[ωB97M-V//r2SCAN+rVV10] fluorinated α-Al2O3(0001) with 10.2 F/nm², ligand transfer F* + SiCl(CH3)3 → Cl* + SiF(CH3)3, which hands Cl to a top Al atom (originally bonded to 2 O and 2 F), surface unit cell of 1.37 nm² (remark: r2SCAN+rVV10 missed its lab check on barriers; the starting site has a lower form): activation energy from the adsorbed state = 0.47 eV, transition state energy with respect to the separated reactants = -0.39 eV, reverse barrier from the adsorbed products = 0.76 eV
[HSE06-D3(BJ)//r2SCAN+rVV10] Ge(111), with one H on each top Ge atom, etch step (*Ge)SiHCl2 + HF(g) → *GeH + SiHCl2F(g) (HF breaking the last Si-Ge back bond), 1.25 nm² cell (remark: r2SCAN+rVV10 missed its lab check on barriers): activation energy from the adsorbed state = 1.66 eV, TS energy relative to isolated reactants = 1.46 eV, reverse barrier from the adsorbed products = 2.40 eV
[HSE06-D3(BJ)//r2SCAN+rVV10 with a CCSD(T) cluster correction] α-quartz SiO2(10-10) with 7.6 × 10¹⁴ vicinal silanols cm⁻², etch step (*O)2Si(OH)2 + H2O(g) → (*O)Si(OH)3 + *OH (H2O breaking the Si-O back bond, with a neighbouring group of the surface as the proton's relay; once the site has reacted with 1 H2O), 1.31 nm² supercell (remark: r2SCAN+rVV10 missed its lab check on barriers; a higher saddle may lie on the way): activation energy from the adsorbed state = 1.86 eV, TS energy relative to isolated reactants = 1.27 eV, backward barrier = 1.18 eV
[ωB97M-V//r2SCAN+rVV10] bare (110) surface of rutile TiO2, etch step *TiF + HF(g) → *TiF-F + H (on 1 O) (HF splitting its H-F bond; once the site has reacted with 1 HF), surface unit cell of 1.15 nm² (remark: not checked against measurements; a higher saddle may lie on the way; sensitive to the slab's thickness): activation energy from the adsorbed state = 0.94 eV, transition state energy with respect to the separated reactants = 0.10 eV, barrier height for the reverse reaction = 0.32 eV
[HSE06-D3(BJ)//r2SCAN+rVV10 with a ωB97M-V cluster correction] Si0.5Ge0.5(100)-(2×1), with one Cl on each dimer atom, etch step (*Si)2(*SiCl)GeCl + HCl(g) → (*Si)(*SiCl)GeCl2 + *SiH (HCl breaking the Ge-Si back bond), at the Ge that starts bonded to Cl at 2.16, Si at 2.40, Si at 2.41 and Si at 2.46 Å, whose 2.41 Å bond breaks, 1.22 nm² cell (remark: r2SCAN+rVV10 missed its lab check on barriers; a lower path may exist; one random arrangement of the alloy): activation energy from the adsorbed state = 2.28 eV, TS energy relative to isolated reactants = 2.13 eV, backward barrier = 1.83 eV, overall reaction barrier, taken as the greatest climb from any state to one after it = 2.28 eV
[RPBE//r2SCAN+rVV10] β-Si3N4(10-10) terminated with 4.5 NH2 and 4.5 NH groups per nm², reaction N-H* + WF6 → N-WF5* + HF (first ligand exchange), 1.32 nm² surface cell (remark: r2SCAN+rVV10 missed its lab check on barriers; other bonds change too): activation energy from the adsorbed state = 0.72 eV, TS energy relative to isolated reactants = 0.87 eV, reverse barrier from the adsorbed products = 1.19 eV, effective barrier with desorption included (largest climb from any state to a later one along the reaction path) = 0.87 eV
[ωB97M-V//r2SCAN+rVV10] OH-covered a-Ta2O5 with 4.7 OH nm⁻², reaction O-H* + O-HfCl3* → (O)2HfCl2* + HCl (later ligand exchange; following O-H* + HfCl4 → O-HfCl3* + HCl; the grafted Hf is bonded to two O and one OH of the surface), surface cell area 1.27 nm² (remark: r2SCAN+rVV10 missed its lab check on barriers; may be largely strain; one patch of a glass that a learned potential made): forward activation energy = 1.09 eV, reverse activation barrier, largest minimum-to-saddle rise = 0.26 eV, overall reaction barrier, maximum energy rise from any state to a subsequent state, including product desorption = 1.15 eV
[RPBE//r2SCAN+rVV10] Si(100)-(2×1), with one H on each dimer atom, reaction Si-H* + Cu(dmap)2 → Si-Cu(dmap)* + Hdmap (ligand exchange on a hydrogen-ended surface; dmap = 1-dimethylamino-2-propoxo), 1.18 nm² cell (remark: not checked against measurements; a lower path may exist; crowded by its periodic images; the saddle may be that of another motion): activation energy from the adsorbed state = 0.75 eV, ETS relative to separated reactants = 1.24 eV, reverse barrier from the adsorbed products = 0.23 eV
[HSE06-D3(BJ)//r2SCAN+rVV10] otherwise H-covered diamond(110), reaction C2H4(g) → C2H4* (addition to dangling bonds; one C atom bonds to each site) at two top atoms that face each other across a trough (bare C and bare C), 1.07 nm² cell (remark: r2SCAN+rVV10 missed its lab check on barriers): activation energy from the adsorbed state = 0.41 eV, ETS relative to separated reactants = 0.21 eV, reverse activation barrier Ea(rev) = 4.11 eV, effective energy barrier (largest climb from any state to any later state on the path) = 0.41 eV
[HSE06-D3(BJ)//r2SCAN+rVV10] otherwise unpassivated AlSb(110) surface, reaction C(CH3)3* → H* + CH2C(CH3)2(g) (β-hydride elimination; the group's β H atom goes to a surface Sb atom that is bonded to its site) at two bonded surface atoms (Al-C(CH3)3 and bare Sb), surface cell area 1.61 nm² (remark: not checked against measurements; a lower path may exist): forward activation energy = 1.83 eV, reverse barrier from the adsorbed products = 0.49 eV
[HSE06-D3(BJ)//r2SCAN+rVV10] otherwise clean GaSb(110), reaction AsH2* + H* → AsH* + H2(g) (elimination from an adsorbed fragment; the group's H leaves with the other site's H) at two bonded surface atoms (Ga-AsH2 and Sb-H), 1.58 nm² cell (remark: not checked against measurements): forward activation energy = 1.52 eV
[RPBE//r2SCAN+rVV10] TiN(111), with a full layer of NH in the places of the next N, reaction N-H* + SiH2Cl2 → N-SiH2Cl* + HCl (first ligand exchange), surface cell area 0.93 nm² (remark: r2SCAN+rVV10 missed its lab check on barriers): forward barrier, highest climb from a minimum to a saddle point = 0.92 eV, ETS relative to separated reactants = 1.13 eV, reverse activation barrier, largest minimum-to-saddle rise = 0.89 eV, overall reaction barrier, maximum energy rise from any state to a subsequent state, including product desorption = 1.13 eV
[RPBE//r2SCAN+rVV10] AlN(11-20) (clean surface), reaction AlCl3(g) → AlCl2* + Cl* (dissociative adsorption; AlCl2 goes to the N atom and Cl to the Al atom) at two bonded surface atoms (bare Al and bare N), 1.07 nm² surface cell (remark: r2SCAN+rVV10 missed its lab check on barriers): activation energy from the adsorbed state = 2.70 eV, TS energy relative to isolated reactants = 0.34 eV, reverse barrier from an intermediate = 2.68 eV
[RPBE//r2SCAN+rVV10] clean monoclinic HfO2(-111), reaction Ta(NMe2)5 → Ta(NMe2)4* + NMe2* (dissociative adsorption), surface cell area 1.31 nm² (remark: r2SCAN+rVV10 missed its lab check on barriers; a higher saddle may lie on the way; a lower path may exist): activation energy from the adsorbed state = 1.25 eV, ETS relative to separated reactants = 2.51 eV, reverse activation barrier Ea(rev) = 1.52 eV, effective energy barrier (largest climb from any state to any later state on the path) = 2.51 eV
[r2SCAN+rVV10] monoclinic ZrO2(001) hydroxylated to 7.5 bridging OH/nm², reaction O-H* + WF6 → O-WF5* + HF (first ligand exchange), 1.07 nm² surface cell (remark: this method missed its lab check on barriers): activation energy from the adsorbed state = 0.92 eV, TS energy relative to isolated reactants = -0.65 eV, reverse barrier from the adsorbed products = 1.41 eV, effective barrier with desorption included (largest climb from any state to a later one along the reaction path) = 0.92 eV
[ωB97M-V//r2SCAN+rVV10] HfF4(-111), ligand transfer F* + SiCl2(CH3)2 → Cl* + SiFCl(CH3)2, which hands Cl to a top Hf atom (originally bonded to 6 F), surface unit cell of 1.78 nm² (remark: r2SCAN+rVV10 missed its lab check on barriers): activation energy from the adsorbed state = 0.49 eV, transition state energy with respect to the separated reactants = -0.15 eV, reverse barrier from the adsorbed products = 0.46 eV